According to r2SCAN+D3(BJ), the rhombohedral ordered Cd0.8Zn0.2S0.8Te0.2(11-20) surface (No. 160) (8.3 Å thin film) has an electron affinity (EA) of 4.0 eV.
According to r2SCAN+D3(BJ), a sheet of monoclinic ordered Hf0.6Zr0.4Se2 (No. 12) (1L) has an electron affinity (EA) of 5.1 eV.
According to GGA-PBEsol, the (010) surface of CuGa2AsSe2 (Cmc21) (6.8 Å film) has an electron affinity (EA) of 4.2 eV.
According to GGA-PBEsol, the anatase HfO2(110) surface (5.6 Å thin film) has an electron affinity (EA) of 2.9 eV. Experiment gives HfO2 (phase not stated) an electron affinity of 2.5 eV.
According to r²SCAN, the tetragonal GaLiO2(110) surface (No. 122) (6.3 Å thin film) has an electron affinity (EA) of 3.3 eV.
At the r²SCAN level, a (100) film of Ge4MnSe5 (around 9 angstroms thick, outermost germanium swapped out for tin) shows an electron affinity (EA) of 3.3 eV.
At the HSEsol level, the orthorhombic AlF5V(001) surface (No. 71) (3.8 Å thin film) shows an electron affinity (EA) of 5.7 eV.
At the GGA-PBEsol level, the trigonal BaMnP2S8(10-10) surface (No. 147) (10.0 Å thin film) shows an electron affinity (EA) of 5.2 eV.
According to rMS-RPBEl, the trigonal AlBInP3(11-20) surface (No. 156) (9.3 Å thin film) has an electron affinity (EA) of 4.2 eV.
According to PBEsol+D3(BJ), a sheet of 3R-CCl2Lu2 (1L) has an electron affinity (EA) of 4.9 eV.
At the LDA level, a sheet of SiP (R-3m) (3 layers) shows an electron affinity (EA) of 4.6 eV.
According to GGA-PBEsol, the (10-10) surface of In3P2As (P63mc) (7.3 Å film) has an electron affinity (EA) of 4.1 eV.
According to HSE06, a (10-10) film of AgCl6Rb2Rh (around 12 Å in thickness, indices relative to the ordered structure's axes, outermost Rb exchanged for K) has an electron affinity (EA) of 3.2 eV.
At the TASK level, the tetragonal Ba2HfS2Se2(100) surface (No. 139) (12.3 Å thin film) shows an electron affinity (EA) of 3.0 eV.
According to GGA-PBEsol, the orthorhombic ordered InP0.2As0.8(100) surface (No. 44) (8.6 Å thin film) has an electron affinity (EA) of 4.0 eV.
According to HSEsol, the rhombohedral Cu2MgSe2(11-20) surface (No. 166) (7.8 Å thin film) has an electron affinity (EA) of 3.8 eV.
At the TASK level, the perovskite CoO3Yb(100) surface (10.8 Å thin film) (remark: 4f levels left out) shows an electron affinity (EA) of 4.3 eV.
According to r²SCAN, the (100) surface of KGeNO (Pca21) (11.5 Å film) has an electron affinity (EA) of 2.2 eV.
At the LDA level, a sheet of trigonal CF2Sc2 (No. 164) (thickness of 2 layers) shows an electron affinity (EA) of 4.4 eV.
At the HSE06 level, the orthorhombic MoO4Sr(100) surface (No. 63) (11.4 Å thin film) shows an electron affinity (EA) of 2.9 eV.
At the r²SCAN level, a (110) film of LaCN2F (about 13 Å thick (on the ordered crystal's own axes)) shows an electron affinity (EA) of 2.2 eV.
According to r2SCAN+rVV10, the tetragonal GeSi2(101) surface (No. 141) (H-terminated 15.2 Å slab) has an electron affinity (EA) of 3.6 eV.
At the r²SCAN level, the (11-20) surface of Pb4SSe2Te (R3m) (8.7 Å film) shows an electron affinity (EA) of 3.4 eV.
At the LDA level, the rhombohedral CdS2SeZn2(11-20) surface (No. 160) (9.8 Å thin film) shows an electron affinity (EA) of 4.4 eV.